DFT results

formula; system; functional; remark; result
fcc aluminum; -; PBEsol + Boltzmann transport; -; "electron-phonon resistivity ρe-ph at T = 295 K 2.34 uOhm cm; electron-phonon resistivity ρe-ph at T = 373 K 3.07 uOhm cm; electron-phonon resistivity ρe-ph at T = 673 K 5.75 uOhm cm"
near-interface V_N, Si3N4 on the polar faces of GaN; 6.0 Å into the GaN from interface 2, the N face, (000-1), of GaN against Si3N4, total charge +2, reaction: H in the N vacancy → the vacancy + H on a nearby anion; r²SCAN + harmonic transition-state theory; "one path at one site in one model; only H's modes are counted; no tunnelling; not checked against measurements"; "forward-rate isotope ratio, H over D, at T = 125 °C 1.2; forward-rate isotope ratio, H over D, at T = 400 °C 1.3"
Si dangling bond (backed by two O and one Si) with As in place of the Si near the interface of SiO2 on Si(110); 1.4 Å into the amorphous SiO2 from interface 1; r2SCAN; "one site in one model; shallow levels aren't counted"; most stable charge state over the full Si bandgap 0.00 e
fluorinated monoclinic HfO2(-111), with 18.3 F per nm²; reaction Hf(acac)3* + F* → Hf vacancy + HfF(acac)3(g) at a top Hf atom (originally bonded to already come out onto the surface, 6.3 Å from its site, and has 6 F), in a rebuilt form of the surface, 1.31 nm² cell; RPBE//r²SCAN+rVV10; "not checked against measurements; crowded by its periodic images; the surface has many rebuilt forms, and lower ones may exist; the surface is metastable, as it has a lower form"; E_des of the etch product 0.31 eV
the aqueous cleavage of the Si-N bond of Si(NH2)3-NHSi(CH3)3 (a cluster model of SiCN) by water (helped by H3PO4); 3 further explicit waters, etchant at 1 mol/L, associative path; ωB97M-V/SMD//B3LYP-D4; "this method missed its lab check; the change with temperature is unreliable; the vibrations don't confirm a saddle; probably overstates the barrier, as another protonated group would leave first; ωB97M-V's Si-N barriers are far below those from measured etch rates"; "ΔG‡(80 °C, largest rise from reactants or any earlier minimum, incl. off-path) 85.6 kJ/mol; base-10 logarithm of the per-bond Eyring rate in s⁻¹ at 80 °C and an etchant concentration of 1 mol L⁻¹ 0.2; ΔG‡(160 °C, largest rise from reactants or any earlier minimum, incl. off-path) 85.3 kJ/mol; base-10 logarithm of the per-bond Eyring rate in s⁻¹ at 160 °C and an etchant concentration of 1 mol L⁻¹ 2.7"
P in place of one Co atom in the top plane of the ferromagnetic Co(0001) surface; -; rev-vdW-DF2; this method missed its lab check on pure metals; "substitution energy ΔE_sub (P source: PH3 gas minus 3/2 H2, Co sink: bulk ferromagnetic Co) -1.91 eV; energy of segregation from the corresponding site 4.0 Å deep to this site (negative if favorable) -1.03 eV"
gas-phase reaction CuCl + H2O2 → Cu(OOH) + HCl; -; CCSD(T)//ωB97X-D3(BJ); the same calculation in ωB97M-V missed its lab check on transition metals' reaction enthalpies; enthalpy change from reactants to products at 298 K 112.6 kJ/mol
R3m InGaZnO4 with 11.1% of the Zn atoms replaced by Al (1.4×10²¹ cm⁻³); crystal with Ga and Zn in separate layers, periodic array of neutral dopants, at the undoped r2SCAN lattice, no spin-orbit coupling; TASK on r²SCAN geometries; not checked against measurements; "band velocity at the Fermi surface normalized to the undoped band's (corrected for the dopant array's band folding) 1; Bloch character of the unfolded band at the Fermi energy 99 %; Al-projected weight of the band at EF 0.4 %; fraction of the band on the replaced host atom prior to doping, at the Fermi surface 0.8 %"